At the ωB97X-D3(BJ) level, the transition state for gas-phase ligand exchange between B(CH₂CH₃)₂(CH₃) and Zn(C₂H₅)₂ to give B(CH₂CH₃)₃ and Zn(C₂H₅)(CH₃) (singlet path, step 1 of 2) shows an interatomic distance R(B-C) for the bond cleaved during the reaction of 1.63 Å, a boron-carbon bond order from Mayer analysis for the bond that the reaction breaks of 1.19, an interatomic distance R(Zn-C) for the bond cleaved during the reaction of 2.03 Å, a zinc-carbon bond order from Mayer analysis for the bond that the reaction breaks of 0.74, a B–C distance (bond formed in the reaction) of 2.25 Å and a B-C MBO (bond formed on reaction) of 0.32. At the ωB97X-D3(BJ) level, the product complex of the gas-phase ligand exchange Mo(CH2CHCH2)4 + BH3 → MoH(CH2CHCH2)3 + BH2CH2CHCH2 (singlet) shows a B–C distance (bond formed in the reaction) of 1.61 Å and a B-C MBO (bond formed on reaction) of 1.05. According to ωB97X-D3(BJ), the TS of the protolysis B(CH₃)(OCH₃)₂(g) + CH₃OH(g) → B(OCH₃)₃(g) + CH₄(g) (singlet path) has a length of the breaking B–C bond of 1.86 Å, a B–C Mayer BO (bond being broken) of 0.72, a length of the breaking H–O bond of 1.18 Å, a H–O Mayer BO (bond being broken) of 0.45, a forming B–O bond length of 1.58 Å and a Mayer bond order of the developing boron–oxygen bond of 0.69.